Calculated properties

Task: estimate the HSE06 hybrid DFT result for SrMnTi(PO4)3 [No. 9].
Answer: maximum absolute site-projected moment within Mn spheres 3.29 μ_B

Task: estimate the HSE06 hybrid DFT result for RbHgPdF6 [C2].
Answer: maximum absolute site-projected moment within Pd spheres 0.62 μ_B and maximum absolute site-projected moment within F spheres 0.11 μ_B

Task: estimate the HSE06 hybrid DFT result for the sodium thallium ruthenium fluoride NaTl2RuF6 [No. 225].
Answer: maximum absolute site-projected moment within Ru spheres 0.65 μ_B

Q: What does HSE06 hybrid DFT give for K2TlMoCl8 [P2/m]?
A: The maximum absolute site-projected moment within Mo spheres is 2.05 μ_B.